First-principles data

Ge_3≡Ge• with added F near the interface of nitrided GeO2 on Ge(001), 0.9 Å on the germanium side of interface no. 2
functional: HISS
remark: one site in one model; shallow levels aren't counted; a lower structure may be missing
charge state stable for all Fermi levels in the Ge band gap: 0.00 e